Simulation summary

Q: What does r2SCAN give for Al2O3 with a crystalline Au3Ru metal gate, with 2 interfacial O atoms per nm² (remark: a learned potential made the glass)?
A: The vacuum WF of the gate electrode with the dielectric removed is 5.581 eV and the work of adhesion W_ad for rigid separation is 1.277 J/m².

Q: What does r2SCAN give for crystalline TaWC2 on amorphous Al2O3 with 2 O/nm² between them (remark: a learned potential made the glass)?
A: The vacuum WF of the gate electrode with the dielectric removed is 5.478 eV and the work of adhesion W_ad for rigid separation is 2.743 J/m².

Task: estimate the r2SCAN result for largely disordered Zn3Au on amorphous Al2O3 with 4.5 O/nm² between them (remark: a learned potential made the glass).
Answer: vacuum WF of the gate electrode with the dielectric removed 5.178 eV

Q: What does r2SCAN give for ZrO2 with a crystalline HfAlC2 metal gate, with 2 interfacial O atoms per nm² (remark: a learned potential made the glass)?
A: The vacuum WF of the gate electrode with the dielectric removed is 4.547 eV and the work of adhesion W_ad for rigid separation is 4.305 J/m².

Task: estimate the r2SCAN result for ZrO2 with an In3Ru metal gate (remark: a learned potential made the glass).
Answer: vacuum WF of the gate electrode with the dielectric removed 4.050 eV and work of adhesion W_ad for rigid separation 0.435 J/m²

Task: estimate the r2SCAN result for crystalline Ni3Mo on amorphous ZrO2 with 4.5 O/nm² between them (remark: a learned potential made the glass).
Answer: vacuum WF of the gate electrode with the dielectric removed 5.622 eV and work of adhesion W_ad for rigid separation 2.619 J/m²

Task: estimate the r2SCAN result for crystalline ZrN on amorphous HfSiO4 with 7 O/nm² between them (remark: a learned potential made the glass).
Answer: vacuum WF of the gate electrode with the dielectric removed 4.580 eV

Task: estimate the r2SCAN result for crystalline W3HfN4 on amorphous ZrO2 with 4.5 O/nm² between them (remark: a learned potential made the glass).
Answer: vacuum WF of the gate electrode with the dielectric removed 6.032 eV

Q: What does r2SCAN give for ZrO2 with a crystalline Ir3Nb metal gate, with 7 interfacial O atoms per nm² (remark: a learned potential made the glass)?
A: The vacuum WF of the gate electrode with the dielectric removed is 5.648 eV and the work of adhesion W_ad for rigid separation is 3.023 J/m².

Q: What does r2SCAN give for ZrO2 with a Ca3Y metal gate (remark: a learned potential made the glass)?
A: The vacuum WF of the gate electrode with the dielectric removed is 2.945 eV.

Task: estimate the r2SCAN result for Al2O3 with a crystalline Nb3Ti metal gate, with 7 interfacial O atoms per nm² (remark: a learned potential made the glass).
Answer: vacuum WF of the gate electrode with the dielectric removed 4.428 eV and work of adhesion W_ad for rigid separation 1.724 J/m²

Q: What does r2SCAN give for ZrO2 with a crystalline ScVN2 metal gate, with 7 interfacial O atoms per nm² (remark: a learned potential made the glass)?
A: The vacuum WF of the gate electrode with the dielectric removed is 5.105 eV.

Task: estimate the r2SCAN result for Al2O3 with an In3Hf metal gate (remark: a learned potential made the glass).
Answer: vacuum WF of the gate electrode with the dielectric removed 4.036 eV and work of adhesion W_ad for rigid separation 0.663 J/m²

Q: What does r2SCAN give for ZrO2 with a crystalline Ag metal gate (remark: a learned potential made the glass)?
A: The vacuum WF of the gate electrode with the dielectric removed is 4.498 eV and the work of adhesion W_ad for rigid separation is 0.423 J/m².

Q: What does r2SCAN give for HfSiO4 with a largely disordered Cu3Sr metal gate, with 7 interfacial O atoms per nm² (remark: a learned potential made the glass)?
A: The vacuum WF of the gate electrode with the dielectric removed is 2.557 eV.

Q: What does r2SCAN give for ZrO2 with a Ni3Zr metal gate (remark: a learned potential made the glass)?
A: The vacuum WF of the gate electrode with the dielectric removed is 3.815 eV and the work of adhesion W_ad for rigid separation is 3.100 J/m².

Task: estimate the r2SCAN result for HfO2 with a crystalline TiN metal gate, with 4.5 interfacial O atoms per nm² (remark: a learned potential made the glass).
Answer: vacuum WF of the gate electrode with the dielectric removed 6.267 eV

Task: estimate the r2SCAN result for largely disordered Cr3Ba on amorphous HfO2 with 7 O/nm² between them (remark: a learned potential made the glass).
Answer: vacuum WF of the gate electrode with the dielectric removed 2.617 eV

Q: What does r2SCAN give for ZrO2 with a crystalline Hf3MoN4 metal gate, with 4.5 interfacial O atoms per nm² (remark: a learned potential made the glass)?
A: The vacuum WF of the gate electrode with the dielectric removed is 5.762 eV.

Task: estimate the r2SCAN result for ZrO2 with a crystalline Ir3Zr metal gate, with 4.5 interfacial O atoms per nm² (remark: a learned potential made the glass).
Answer: vacuum WF of the gate electrode with the dielectric removed 4.774 eV and work of adhesion W_ad for rigid separation 4.655 J/m²

Task: estimate the r2SCAN result for largely disordered Tl on amorphous ZrO2 with 7 O/nm² between them (remark: a learned potential made the glass).
Answer: vacuum WF of the gate electrode with the dielectric removed 4.399 eV

Task: estimate the r2SCAN result for ZrO2 with a Hf3Nb metal gate (remark: a learned potential made the glass).
Answer: vacuum WF of the gate electrode with the dielectric removed 3.565 eV and work of adhesion W_ad for rigid separation 4.293 J/m²

Task: estimate the r2SCAN result for ZrO2 with a W3Sc metal gate (remark: a learned potential made the glass).
Answer: vacuum WF of the gate electrode with the dielectric removed 3.398 eV and work of adhesion W_ad for rigid separation 4.076 J/m²

Task: estimate the r2SCAN result for Al2O3 with a W3Bi metal gate (remark: a learned potential made the glass).
Answer: vacuum WF of the gate electrode with the dielectric removed 4.067 eV and work of adhesion W_ad for rigid separation 0.235 J/m²